First-principles data

We ran r2SCAN ΔSCF on r2SCAN+rVV10 geometries on a Cl atom (bonded to Si; accepting 2 H bonds from O) of intact adsorbed SiH3Cl on amorphous HfO2 bearing 6.7 OH groups per square nanometer (θ = 0.84 nm⁻²) (remark: not checked against measurements; one small patch, and a learned potential made the glass; at best metastable, as a reacted form is lower) and found that its Cl 2p3/2 XPS chemical shift referenced to the Cl atom bonded to Si in the free SiH3Cl molecule is -3.51 eV, its Cl 2p3/2 CLS in the initial-state approximation, relative to Cl bonded to Si in isolated SiH3Cl molecules is -1.83 eV and its final-state contribution to the Cl 2p3/2 core-level shift relative to Cl bonded to Si in gas-phase SiH3Cl is -1.68 eV.
When a Cl atom (in Cl4Ta; bonded to Ta, and to Si of the surface) of reacted TaCl5 (split into Cl4Ta (on Si) and Cl (on Si)) on bare Si(100), with buckled dimers (p(2×2)) (coverage 0.85 per nm²) is calculated with HSE06 ΔSCF on r2SCAN+rVV10 geometries (remark: not checked against measurements; other products may be lower), the Cl 2p3/2 core-electron binding-energy shift relative to molecular TaCl5 in the gas phase, Cl bound to Ta, mean over 5 atoms is -1.35 eV.
We ran RPBE ΔSCF on r2SCAN+rVV10 geometries on a Cl atom (bonded to Si, and to Ir of the surface) of intact adsorbed SiMeCl3 on Ir(111)-(2×2) with 0.25 ML of O in fcc sites (θ = 0.98 nm⁻²) (remark: not checked against measurements; at best metastable, as a reacted form is lower) and found that its core-level Cl 2p3/2 binding-energy shift (relative to Cl bonded to Si in gaseous SiMeCl3, after adding the adsorbate-free surface's work function) is -1.14 eV.
When a Cl atom (bonded to Al) of intact adsorbed AlCl3 on hydroxylated (-111) surface of monoclinic ZrO2 with 4.5 bridging OH groups per nm² (θ = 0.75 nm⁻²) is calculated with PBEsol ΔSCF on r2SCAN+rVV10 geometries (remark: not checked against measurements; a bond of the surface opens), the Cl 2p3/2 XPS chemical shift referenced to the Cl atom bonded to Al in the free AlCl3 molecule is -3.70 eV.